Calculated properties

Ti3Au2Ga (space group P4/mmm)
functional: r2SCAN+SOC
density of states within about 0.2 eV of the Fermi energy: 0.997 states/eV per atom

Ru2O5 (space group C2/m)
functional: TM
density of states within about 0.2 eV of the Fermi energy: 0.406 states/eV per atom

Ag4CuGaAs (space group P4/mmm)
functional: r2SCAN+SOC
density of states within about 0.2 eV of the Fermi energy: 0.328 states/eV per atom

IrRhZnGa (space group F-43m), +1.5% biaxial strain in the (110) plane
functional: DFT-HSE06
density of states within about 0.2 eV of the Fermi energy: 0.198 states/eV per atom
mean carrier speed at the Fermi energy: 11.39 10⁵ m/s
strain-induced change in total energy: 7.354 meV per atom
avg. in-plane stress (+ = tension): 5.621 GPa

VCrNi8 (space group P4/m)
functional: DFT-r2SCAN
density of states within about 0.2 eV of the Fermi energy: 1.217 states/eV per atom

HfTiSe2Te2 (space group P3m1), -2% biaxial strain in the (0001) plane
functional: r2SCAN+rVV10
density of states within about 0.2 eV of the Fermi energy: 0.290 states/eV per atom
strain-induced change in total energy: 7.195 meV per atom
avg. in-plane stress (+ = tension): -2.157 GPa

Li3Zn (space group P4/mmm)
functional: DFT-PBEsol
density of states within about 0.2 eV of the Fermi energy: 0.429 states/eV per atom
Drude plasma energy ħω_p averaged over directions: 6.763 eV
Drude plasma frequency for light polarized in the basal plane: 7.059 eV
Drude ħω_p (c-axis component): 6.130 eV
directionally averaged resistivity–mean free path product: 9.547 10⁻¹⁶ Ω m²
basal-plane ρλ: 8.959 10⁻¹⁶ Ω m²

Ru2Al3 (space group I4/mmm)
functional: PBEsol+SOC
density of states within about 0.2 eV of the Fermi energy: 0.282 states/eV per atom

Ta2WCo (space group Fm-3m)
functional: mBEEF
density of states within about 0.2 eV of the Fermi energy: 0.543 states/eV per atom
mean carrier speed at the Fermi energy: 4.345 10⁵ m/s
spin polarisation near the Fermi level: 47.23 %
largest local spin magnetic moment μ_spin: 1.440 μ_B

VRu3B (space group Pm-3m)
functional: HSE03+SOC
density of states within about 0.2 eV of the Fermi energy: 0.383 states/eV per atom

Co2AlSi2 (space group P-3m1)
functional: DFT-HSE06
density of states within about 0.2 eV of the Fermi energy: 0.219 states/eV per atom

YZnGa5 (space group P4/mmm)
functional: WC
density of states within about 0.2 eV of the Fermi energy: 0.307 states/eV per atom

ZrNbMo2N4 (space group Pmm2)
functional: DFT (LDA)
density of states within about 0.2 eV of the Fermi energy: 0.302 states/eV per atom

TiPtSTe3 (space group Pm)
functional: HSE06+D3(BJ)
density of states within about 0.2 eV of the Fermi energy: 0.094 states/eV per atom
GH: 28.71 GPa
E_Hill: 71.65 GPa
Poisson's ratio (Voigt–Reuss–Hill average): 0.248

NbW2 (space group C2/m)
functional: AM05
density of states within about 0.2 eV of the Fermi energy: 0.459 states/eV per atom

Zr2CO (space group R3m), keeping the Ti2CO lattice
functional: WC
density of states within about 0.2 eV of the Fermi energy: 0.151 states/eV per atom
mean carrier speed at the Fermi energy: 5.413 10⁵ m/s